Calculated properties

[r²SCAN] Sn2GeSi (space group P-4m2): lowest optical phonon at the zone centre (negative if imaginary) = 62.19 cm⁻¹
[PET-OMAD-S (machine-learned potential)] In2B2N3P (space group Amm2) (remark: doubtful: it relaxed to a cell whose proportions differ from the given one's by over 8%): lowest optical phonon at the zone centre (negative if imaginary) = -372.5 cm⁻¹
[GGA-PBEsol] ordered W0.5Mo0.5O3 (space group Cmm2): lowest optical phonon at the zone centre (negative if imaginary) = 73.13 cm⁻¹
[PET-MAD-S 1.6 (machine-learned potential)] intermetallic W2Nb3 (space group Fmmm): lowest optical phonon at the zone centre (negative if imaginary) = 59.92 cm⁻¹
[GFN1-xTB (tight binding)] SnSi5C6 (space group Cm): lowest optical phonon at the zone centre (negative if imaginary) = 163.9 cm⁻¹
[GFN1-xTB (tight binding)] tungsten disulphide (WS2) (space group P63/mmc), +3% [1-100] uniaxial strain: lowest optical phonon at the zone centre (negative if imaginary) = 21.70 cm⁻¹
[EAM (force field)] intermetallic Fe2Pt3Ni3 (space group Cmmm): lowest optical phonon at the zone centre (negative if imaginary) = 69.92 cm⁻¹
[GGA-PBEsol] Mg3SeTe2 (space group Imm2): lowest optical phonon at the zone centre (negative if imaginary) = 48.98 cm⁻¹, mean electronic relative permittivity = 5.381, long-wavelength refractive index (mean over directions) = 2.320
[MACE-MPA-0 (machine-learned potential)] In4P2AsSb (space group P-4m2), at p = 6 GPa: lowest optical phonon at the zone centre (negative if imaginary) = 38.99 cm⁻¹
[PET-OMat-S (machine-learned potential)] ordered Si0.5Ge0.25Sn0.25 (space group P-4m2), under biaxial strain of +1.2% in the (001) plane: lowest optical phonon at the zone centre (negative if imaginary) = 80.21 cm⁻¹
[rigid-ion Morse (force field)] ordered Ge0.25Si0.75O2 (space group C2/m): lowest optical phonon at the zone centre (negative if imaginary) = 188.7 cm⁻¹
[PET-OMat-S (machine-learned potential)] platinum palladium silicide PtPdSi2 (space group P21/m): lowest optical phonon at the zone centre (negative if imaginary) = 45.08 cm⁻¹
[Tersoff (force field)] ordered Si0.5Ge0.5 (space group Pmna), [100], [010] shear strain component = +4.5%: lowest optical phonon at the zone centre (negative if imaginary) = 117.4 cm⁻¹
[PET-OMat-S (machine-learned potential)] Hf4Sn3 (space group P6/mmm): lowest optical phonon at the zone centre (negative if imaginary) = 42.72 cm⁻¹
[bond-order (force field)] gallium(III) arsenide (GaAs), biaxially strained by -3% in the (001) plane, cell otherwise fixed: lowest optical phonon at the zone centre (negative if imaginary) = 326.0 cm⁻¹
[GGA-PBEsol] tantalum mononitride (TaN) (space group P63/mmc), under biaxial strain of -1.5% in the (0001) plane: lowest optical phonon at the zone centre (negative if imaginary) = 153.1 cm⁻¹
[PBE+D3] ordered AlAs0.5P0.5 (space group P3m1), under biaxial strain of +1.5% in the (10-10) plane: lowest optical phonon at the zone centre (negative if imaginary) = 90.07 cm⁻¹
[GGA-PBEsol] magnesium beryllium oxide MgBeO2 (space group P3m1), +0.5% [1-100] uniaxial strain: lowest optical phonon at the zone centre (negative if imaginary) = 218.5 cm⁻¹, mean electronic relative permittivity = 3.128, long-wavelength refractive index (mean over directions) = 1.768
[SevenNet-l3i5 (machine-learned potential)] TiCoIr (space group Imma): lowest optical phonon at the zone centre (negative if imaginary) = -77.54 cm⁻¹
[GGA-PBEsol] ordered Sn0.2Si0.8C (space group P3m1): lowest optical phonon at the zone centre (negative if imaginary) = 102.3 cm⁻¹, mean electronic relative permittivity = 7.666
[GGA-PBEsol] LiNa7O4 (space group C2/m): lowest optical phonon at the zone centre (negative if imaginary) = -112.3 cm⁻¹
[GFN1-xTB (tight binding)] B2NAs (space group P-4m2): lowest optical phonon at the zone centre (negative if imaginary) = 310.7 cm⁻¹
[SevenNet-0 (machine-learned potential)] sodium gold chloride NaAuCl2 (space group P4/mmm): lowest optical phonon at the zone centre (negative if imaginary) = 35.77 cm⁻¹
[LDA] cubic titania (space group Fm-3m): lowest optical phonon at the zone centre (negative if imaginary) = 98.21 cm⁻¹
[GFN1-xTB (tight binding)] In4BPAs4 (space group I4mm): lowest optical phonon at the zone centre (negative if imaginary) = -556.5 cm⁻¹
[PET-OMat-S (machine-learned potential)] intermetallic Re3Mn3Pt2 (space group P-6m2): lowest optical phonon at the zone centre (negative if imaginary) = 74.94 cm⁻¹
[PET-OMat-S (machine-learned potential)] iron palladium boride FePdB2 (space group I-4m2): lowest optical phonon at the zone centre (negative if imaginary) = 110.9 cm⁻¹
[LDA] VFeSb (space group F-43m), on the lattice of NbFeSb: lowest optical phonon at the zone centre (negative if imaginary) = 174.3 cm⁻¹
[LDA] cubic strontium titanium oxide, under biaxial strain of -1% in the (001) plane: lowest optical phonon at the zone centre (negative if imaginary) = -76.98 cm⁻¹, mean electronic relative permittivity = 6.346; vs measured: unstrained SrTiO3 (perovskite, Pm-3m): electronic permittivity 5.2
[PET-OMat-S (machine-learned potential)] Ti3MoSi4 (space group Pmmm), -2.25% biaxial strain in the (010) plane, other dimensions held: lowest optical phonon at the zone centre (negative if imaginary) = -33.66 cm⁻¹
[PET-OMat-S (machine-learned potential)] Co4NiSi10 (space group I4/mmm): lowest optical phonon at the zone centre (negative if imaginary) = 95.44 cm⁻¹
[SevenNet-l3i5 (machine-learned potential)] Sn2GeSiO6 (space group R3): lowest optical phonon at the zone centre (negative if imaginary) = 104.3 cm⁻¹